DFT results

Within r²SCAN, a H–B defect pair (H_i–B_Ga) in cubic gallium arsenide (charge +1) (remark: such values missed their lab check; one k-point can split like atoms by about 0.3 eV) is found to have an initial-state As 3d core-level shift ΔEB with respect to the perfect crystal for the atom at 1.2 Å from the defect centre of 1.02 eV, an initial-state EB(defective) − EB(pristine) for As 3d, averaged over 2 atoms 2.6 Å from the defect center of 0.46 eV, an initial-state As 3d core-level shift ΔEB with respect to the perfect crystal for the atom at 3.3 Å from the defect centre of 0.43 eV, an initial-state EB(defective) − EB(pristine) for As 3d, averaged over 2 atoms 3.8 Å from the defect center of 0.35 eV and an initial-state As 3d core-level shift ΔEB with respect to the perfect crystal for the atom at 5.0 Å from the defect centre of 0.36 eV.
A vacancy of As next to a vacancy of Ga in CuAu-I ordered InGaAs2 in P-4m2 (In and Ga in alternate (001) planes (the real alloy is mostly random), charge 0) was studied in r²SCAN (remark: such values missed their lab check; one k-point can split like atoms by about 0.3 eV), where its initial-state EB(defective) − EB(pristine) for As 3d, averaged over 2 atoms 2.8 Å from the defect center equals -0.59 eV, its initial-state As 3d core-level shift ΔEB with respect to the perfect crystal for the atom at 3.0 Å from the defect centre equals -0.64 eV, its initial-state EB(defective) − EB(pristine) for As 3d, averaged over 2 atoms 4.3 Å from the defect center equals 0.17 eV and its initial-state As 3d core-level shift ΔEB with respect to the perfect crystal for the atom at 5.4 Å from the defect centre equals 0.29 eV.
A Si atom occupying a B lattice site in c-boron arsenide (charge +1) was studied in r²SCAN (remark: such values missed their lab check), where its initial-state EB(defective) − EB(pristine) for As 3d, averaged over 4 atoms 2.3 Å from the defect center equals 0.63 eV.